Simulation summary

Compound	Space group	Case	Method	Remark	Surface energy γ [J/m²]
Sc16Al47Si(110)	I4/mmm	-	r²SCAN	-	1.43
La2Zn5Al	Cmcm	(130) surface	r2SCAN+rVV10	-	1.31
BeGa2S4	I-4	(101) surface	GGA-PBEsol	may be polar	0.61
YCuTeSe(10-2)	P21/c	-	r2SCAN+rVV10	-	0.62
La3AuN(001)	Pnma	-	r²SCAN	-	0.89
NbRu2Be(311)	Fm-3m	-	r²SCAN	-	2.76
Mg2IrGa3(11-20)	P63/mmc	-	r²SCAN	-	0.98
La8LuSc7O24(20-3)	P-1	-	r²SCAN	-	1.24
Zr3Ti2Ga3	P63/mcm	(11-20) surface	r2SCAN+rVV10	-	2.26
Hg8Cd3TiTe12(11-1)	P1	-	r2SCAN+rVV10	-	0.35
Hf6CO(0001)	P-31c	-	r2SCAN+rVV10	-	2.19
Sc2AgAl	P4/mmm	(110) surface	r2SCAN+rVV10	-	1.51
Ag2HgSnTe2Se2	C2	(001) surface	r2SCAN+rVV10	-	0.36
HfVGe(001)	I4/mmm	-	GGA-PBEsol	-	2.12
Ag2HgSiTe2Se2	C2	(20-1) surface	r2SCAN+rVV10	perhaps lowered by a distortion	0.39
Pb2B2O5(010)	P1	-	r²SCAN	-	0.51
Mg2Ag5Ga3(110)	P4/mmm	-	r²SCAN	-	0.63
YSc7In8Se16	C2/m	(001) surface	r²SCAN	may be polar	0.45
La12Sn5Se28(111)	P1	-	r2SCAN+rVV10	-	0.63
chalcopyrite ZnSnSb2(112)	-	-	r²SCAN	may be polar	0.57
Rb2SnO2(011)	P-1	-	r2SCAN+rVV10	-	0.21
Bi14MoO24(112)	P1	-	r²SCAN	-	0.25
KCu7Ga8O16(20-1)	C2/m	-	r²SCAN	-	0.68
NaCu3Sb2	C2/m	(20-5) surface	r²SCAN	-	0.45